First-principles data

HSEsol run on tetragonal BiGa2S4 (P4/nnc, No. 126) finished: volume = 24.0 Å3/atom
DFT (r2SCAN) run on hexagonal Er5Si3 (P6_3/mcm, No. 193) finished: volume = 23.5 Å3/atom